First-principles data

- NbSiC2 (R3m, #160), on the lattice of TiSiC2: DFT-r2SCAN density of states N(E) averaged over approximately E_F ± 0.2 eV 0.401 states/eV per atom, average band velocity magnitude at E_F 3.667 10⁵ m/s